Simulation summary

TaMnPt2 (space group No. 123); r²SCAN; permittivity at 633 nm (ε1) 7.1; permittivity at 633 nm (ε2) 33
Rb4BeSb2 (space group No. 166); r2SCAN+rVV10; field gradient Vzz (Be) -1.05 ×10²¹ V/m²; field gradient's asymmetry (Be) 0.00; quadrupole coupling size (Be) 1.34 MHz; highest NQR line (Be) 0.669 MHz; field gradient Vzz (Sb) -2.98 ×10²¹ V/m²; field gradient's asymmetry (Sb) 0.00
La2RuAuC (space group No. 123); r²SCAN (remark: metallic, and in good metals electrons carry most of the heat); bulk over shear modulus 2.71; longitudinal sound speed 4.17 km/s; transverse sound speed 2.08 km/s; mean sound speed 2.33 km/s; Debye temperature 247 K; minimum lattice thermal conductivity 0.59 W/(m K)
Fe2Ti3Nb(PO4)6 (space group No. 1); r2SCAN+U; largest spin moment within a sphere 3.51 μB
Sc2MgNi (space group No. 123); r²SCAN; nearest neighbours (Sc–Ni) 2.71 Å; nearest neighbours (Mg–Mg) 3.18 Å
Na2S (space group No. 194); r2SCAN shifted to the HSE06 gap; theoretical onset above band gap 0.12 eV; onset of direct absorption at 10 per μm 4.21 eV; direct absorption at 589 nm 0.00 per μm; efficiency of an ideal solar cell 0.5 μm thick by direct absorption 5.8 %
TiFeCo6 (space group No. 123); r²SCAN; resistivity times mean free path along worst axis 13.1 ×10⁻¹⁶ Ω m²; spin polarisation of current -15 %
La2Pd2Pt (space group No. 71); r²SCAN (remark: metallic, and in good metals electrons carry most of the heat); bulk over shear modulus 3.85; longitudinal sound speed 3.49 km/s; transverse sound speed 1.53 km/s; mean sound speed 1.73 km/s; Debye temperature 181 K; minimum lattice thermal conductivity 0.45 W/(m K)